Calculated properties

Within ωB97M-V//PBE0-D3(BJ), the gas-phase reaction SiH2(NMe2)2 → Si(NMe2)2 + H2 (remark: this method missed its lab check) is found to have an enthalpy of activation, ΔH‡, at T = 298 K for one step of 301.8 kJ mol⁻¹, a one-step activation free energy at 298 K and 1 bar of 300 kJ mol⁻¹, a one-step activation free energy at 500 K and 1 bar of 298 kJ mol⁻¹ and a one-step activation free energy at 700 K and 1 bar of 297 kJ mol⁻¹.
AlCl3 adsorbed on GaN(0001), with NH2 on three in four of the top Ga atoms and NH3 on the rest (coverage 0.95 per nm², intact) was studied in RPBE-D3//r2SCAN+rVV10 (remark: not checked against measurements; the slab has an unscreened polarization field), where its adsorption energy with respect to 1/2 Al2Cl6(g) equals -1.16 eV.
a free-standing (001) slab of polar orthorhombic (Pca21) ZrO2 with 3 cation layers (polar axis along c, clean surfaces, labeled by the as-cut polarization) was studied in LDA on r2SCAN+rVV10 geometries (remark: not checked against measurements; the film left that phase as it relaxed, and what it became depends on the search), where its slab energy in excess of the bulk crystal divided by the total area of both surfaces equals 1.683 J/m², its relative energy with the bulk monoclinic (P21/c) phase set to zero equals 974.6 meV per cation and its vacuum level difference between the polar faces (positive minus negative) equals -0.02 eV.
Within r2SCAN-D4//ωB97X-D3(BJ), the gas-phase dissociative electron attachment e⁻ + ZrF2(NMe2)2 → ZrF(NMe2)2⁻ + F (remark: not checked against measurements) is found to have a 0 K thermochemical limit for the reaction of 6.45 eV.